Pt3Hg [Pm-3m, No. 221] was studied in optB88-vdW, where its D(E) averaged from about 0.2 eV below to about 0.2 eV above EF equals 1.012 states/eV per atom and its average Fermi velocity equals 3.774 10⁵ m/s. Within PBE, the omega-phase Ti(10-10) surface (film thickness 10.6 Å) is found to have a D(E) averaged from about 0.2 eV below to about 0.2 eV above EF of 1.320 states/eV per atom. Within PBEsol, the PtCuAl4(100) surface [I422, No. 97] (film thickness 12.2 Å) is found to have a D(E) averaged from about 0.2 eV below to about 0.2 eV above EF of 0.409 states/eV per atom. the face-centered cubic Ir(110) surface (film thickness 4.1 Å) was studied in r2SCAN+rVV10 (remark: doubtful), where its D(E) averaged from about 0.2 eV below to about 0.2 eV above EF equals 1.657 states/eV per atom.